{"formula": "anti-ReO3-type trisodium nitride", "case": "neutral vacant Na site, 32-atom simulation cell", "xc": "MS0", "remark": "doubtful: the cell isn't fully relaxed", "density of states N(E) averaged over approximately E_F ± 0.4 eV [states/eV per atom]": 0.600}
{"formula": "FeMnNi₁₂Pt₂", "sg": "#123", "case": "Al on the Ni site (next to 2 Mn, 8 Ni and 2 Pt), substituted fraction x = 1/24", "xc": "PBEsol", "density of states N(E) averaged over approximately E_F ± 0.4 eV [states/eV per atom]": 1.261, "spin polarization P close to the Fermi level [%]": -35.88, "total spin moment m_s of the cell [μ_B]": 26.1, "maximum spin magnetic moment on a single atom [μ_B]": 3.160}
{"formula": "N₁₈W₁₇Zn", "sg": "#160", "xc": "r2SCAN+SOC", "remark": "doubtful: the average over energy may be far from the value at the Fermi level itself, and can even change the other way", "density of states N(E) averaged over approximately E_F ± 0.4 eV [states/eV per atom]": 0.431}
{"formula": "L12 FePd₃", "sg": "#221", "case": "Bi on the Pd site, substituted fraction x = 1/24", "xc": "HSE06", "density of states N(E) averaged over approximately E_F ± 0.4 eV [states/eV per atom]": 0.373, "spin polarization P close to the Fermi level [%]": -32.40, "maximum spin magnetic moment on a single atom [μ_B]": 3.874}
{"formula": "Mn4RhCo3", "sg": "I4/mmm", "xc": "SOGGA", "density of states N(E) averaged over approximately E_F ± 0.4 eV [states/eV per atom]": 0.836, "spin polarization P close to the Fermi level [%]": 71.45, "maximum spin magnetic moment on a single atom [μ_B]": 2.962}
{"formula": "In3Al2As5", "sg": "C2/m", "case": "neutral Al vacancy, 30-atom cell", "xc": "HSE06", "density of states N(E) averaged over approximately E_F ± 0.4 eV [states/eV per atom]": 0.430}
{"formula": "AlBaGe", "sg": "#194", "xc": "HSE06", "density of states N(E) averaged over approximately E_F ± 0.4 eV [states/eV per atom]": 0.406}
{"formula": "Ag₃Pt₅", "sg": "#65", "case": "neutral vacant Ag site (next to 4 Ag and 8 Pt), 32-atom simulation cell", "xc": "r2SCAN+SOC", "density of states N(E) averaged over approximately E_F ± 0.4 eV [states/eV per atom]": 0.836}
{"formula": "CoNi", "sg": "#166", "measured": "CoNi (Fm-3m): ordered moment = 1.8 μB (for Co, neutron diffraction)", "xc": "BLYP", "density of states N(E) averaged over approximately E_F ± 0.4 eV [states/eV per atom]": 1.234, "spin polarization P close to the Fermi level [%]": -61.26, "maximum spin magnetic moment on a single atom [μ_B]": 1.598}
{"formula": "Ag₈MgSn₂", "sg": "#2", "case": "neutral C interstitial, 33-atom simulation cell", "xc": "HSE06", "density of states N(E) averaged over approximately E_F ± 0.4 eV [states/eV per atom]": 0.242}
{"formula": "ordered Ge₁.₅Si₃.₅C", "sg": "#156", "case": "neutral O interstitial, 36-atom simulation cell", "xc": "LDA", "remark": "doubtful: the cells may differ in a second way, such as a distortion that only some of them made, so their differences needn't come from the stated change", "density of states N(E) averaged over approximately E_F ± 0.4 eV [states/eV per atom]": 0.114}
{"formula": "bismuth oxytelluride", "sg": "#139", "case": "Sb on the Bi site, 25% Sb-doped", "xc": "PBEsol", "density of states N(E) averaged over approximately E_F ± 0.4 eV [states/eV per atom]": 0.075}
{"formula": "ZrNbAlC", "sg": "P63mc", "case": "Ga substituting for Al, 1 in 8", "xc": "PBEsol", "density of states N(E) averaged over approximately E_F ± 0.4 eV [states/eV per atom]": 0.350}
{"formula": "Al₄As₃Ga₂N₃", "sg": "#156", "case": "Si on the Al site (next to 4 As), substituted fraction x = 1/12", "xc": "vdW-DF3-opt1", "density of states N(E) averaged over approximately E_F ± 0.4 eV [states/eV per atom]": 0.136}
{"formula": "FeIr7", "sg": "I4/mmm", "xc": "HSEsol", "density of states N(E) averaged over approximately E_F ± 0.4 eV [states/eV per atom]": 0.582, "maximum spin magnetic moment on a single atom [μ_B]": 3.717}
{"formula": "ThIrAl", "sg": "P31m", "case": "Fe substituting for Ir (next to 3 Al and 6 Th), 1 in 9", "xc": "r2SCAN+rVV10", "density of states N(E) averaged over approximately E_F ± 0.4 eV [states/eV per atom]": 0.635}
{"formula": "Ge₂Ni₂PdPt", "sg": "#99", "case": "Si on the Ge site (next to 4 Ni, 1 Pd and 4 Pt), substituted fraction x = 1/8", "xc": "r2SCAN", "density of states N(E) averaged over approximately E_F ± 0.4 eV [states/eV per atom]": 0.229}
{"formula": "β-wolfram", "case": "substitutional Cu atom (12-fold site), substituted fraction x = 1/32", "xc": "r2SCAN+SOC", "density of states N(E) averaged over approximately E_F ± 0.4 eV [states/eV per atom]": 0.391}
{"formula": "GeNiTa", "sg": "#189", "case": "neutral Ni-on-Ta antisite, 27-atom simulation cell", "xc": "PBEsol", "density of states N(E) averaged over approximately E_F ± 0.4 eV [states/eV per atom]": 0.672}
{"formula": "BBa₂GePt₆", "sg": "#166", "case": "S on the B site, substituted fraction x = 1/4", "xc": "r2SCAN", "density of states N(E) averaged over approximately E_F ± 0.4 eV [states/eV per atom]": 0.348}
{"formula": "CSc₄Se₃", "sg": "#65", "xc": "HSE06", "density of states N(E) averaged over approximately E_F ± 0.4 eV [states/eV per atom]": 0.274}
{"formula": "titanium monoaluminide", "sg": "#156", "case": "Nb on the Ti site (site 1 of 5), substituted fraction x = 1/20", "xc": "rev-vdW-DF2", "density of states N(E) averaged over approximately E_F ± 0.4 eV [states/eV per atom]": 0.888}
{"formula": "Sr2Au2Ge3", "sg": "P21/m", "case": "Si substituting for Ge (9-fold site), 1 in 12", "xc": "HSE06", "density of states N(E) averaged over approximately E_F ± 0.4 eV [states/eV per atom]": 0.262}
{"formula": "AuRhSn₂", "sg": "#164", "case": "Ru on the Rh site, substituted fraction x = 1/9", "xc": "PBEsol", "density of states N(E) averaged over approximately E_F ± 0.4 eV [states/eV per atom]": 0.468}